Simulation summary

DFT (PBEsol) run on Ni2Ga2Sn (P-3m1) finished: elastic constant C33 = 256.5 GPa, elastic constant C44 = 50.83 GPa, Drude plasma energy (mean over directions) = 5.001 eV, Drude plasma energy (in the basal plane) = 5.325 eV, Drude plasma energy (along c) = 4.279 eV, resistivity times mean free path, ρλ (mean over directions) = 14.74 10⁻¹⁶ Ω m²
r2SCAN+SOC run on LaYPd2 (Amm2) finished: formation energy = -0.9 eV/atom
DFT (PBEsol) run on IrNi2Ag (R-3m) finished: elastic constant C13 = 125.1 GPa, elastic constant C33 = 348.7 GPa, elastic constant C44 = 71.10 GPa, Poisson's ratio (Hill average) = 0.312, longitudinal speed of sound in a polycrystal = 5.065 km/s, transverse speed of sound in a polycrystal = 2.648 km/s
PBEsol+DMFT run on In5Ni (P4/mmm) finished: largest lasting moment of a d shell in the paramagnet = 0.053 μB, largest instantaneous moment of a d shell = 0.933 μB, mass enhancement of the quasiparticles = 1.097
HSE06 hybrid DFT run on Zn2ScIn3O8 (R-3m) finished: density = 6.146 g/cm³, mean distance to the nearest neighbour = 2.066 Å, lattice constant a = 6.296 Å, lattice constant c = 15.30 Å, mean distance from the In site to its 6 nearest neighbours = 2.171 Å
r2SCAN meta-GGA run on NaCuGa2O4 (P-6m2) (remark: without LO-TO splitting) finished: highest zone-center phonon frequency = 737 cm-1
PET-OMat-S (machine-learned potential) run on LiLuS2 (R-3m) finished: volume = 19 Å³/atom
r2SCAN meta-GGA run on YFe2GeSi (I4mm), biaxially strained by +1.5% in the (001) plane (remark: doubtful: it relaxed to a cell whose proportions differ from the given one's by over 8%) finished: volume = 16 Å³/atom
MS2 run on Ga7N3Sb2As2 (P1) (remark: doubtful: it includes the strain energy of another functional's geometry) finished: energy of mixing from Ga7N3As4 and Ga7N3Sb4 in the R3 structure = 18.25 meV/atom
r2SCAN meta-GGA run on Hf4ZnAlN2 (P-6m2) finished: calculated band gap = 0.0 eV
evGW@r2SCAN run on B3N2As (C222), on the lattice of B3N2P finished: calculated smallest direct gap = 1.835 eV
PBEsol+DMFT run on Fe9Al2Zn (P-3m1) finished: largest lasting moment of a d shell in the paramagnet = 1.783 μB, largest instantaneous moment of a d shell = 2.319 μB